Simulation summary

We ran DFT (LDA) on TaVSe4 [P2/m, monoclinic] and found that its calculated band gap is 0.00 eV.
We ran hybrid DFT (HSE06) on Ni2CoGaO6 [R3, rhombohedral] (+3% biaxial strain in the (0001) plane, other dimensions held) and found that its calculated band gap is 1.79 eV.